* NaZrO(PO4) (C2/c, #15): r2SCAN minimum P–O interatomic distance 1.54 Å, minimum Zr–O interatomic distance 1.99 Å, minimum Na–O interatomic distance 2.20 Å
* Na3TbBi2S6 (C2/m): r2SCAN shifted to the HSE06 gap RI (λ = 589 nm, ⊥ ab plane) 2.67, RI at 589 nm (along a) 2.95, refractive index n_b at 589 nm 2.96
* thulium cobalt carbide (TmCoC2) (Amm2, #38): r2SCAN interband ε_2 averaged over 800–2500 nm 15
* lithium bismuth neptunium sulfide (LiBiNpS4) (Imma, #74): r2SCAN+rVV10 calculated direct band gap 0.85 eV, calculated E_g^SOC 0.76 eV
* rubidium cerium bismuth sulfide (Rb3CeBi3S8) (R-3m, #166): r2SCAN+rVV10 shifted to the HSE06 gap long-wavelength refractive index 2.47, optical permittivity ε_opt 6.11, index of refraction n for 589 nm light 2.67, birefringence in the long-wavelength limit 0.258, optical birefringence at 589 nm 0.367, absorption threshold for vertical transitions at α = 1 μm⁻¹ 2.48 eV
* silver copper plutonium chloride (Ag2CuPuCl8) (P-1, #2): r2SCAN+U+rVV10 per-atom electron population of the occupied Ag(4d) states 9.8, band center ε_4d − E_VBM of occupied Ag states -2.02 eV, per-atom electron population of the occupied Cu(3d) states 9.4, band center ε_3d − E_VBM of occupied Cu states -3.54 eV, per-atom electron population of the occupied Pu(6d) states 2.1, per-atom electron population of the occupied Pu(5f) states 4.9
* potassium cerium bromide (KCe2Br7) (Cmmm, #65): r2SCAN+U average volume per atom 40 A^3/atom
* ordered Hf0.5Ti0.5Zn3 (P4/mmm, #123): r2SCAN minimum Ti–Zn interatomic distance 2.73 Å, minimum Zn–Zn interatomic distance 2.73 Å, minimum Hf–Zn interatomic distance 2.80 Å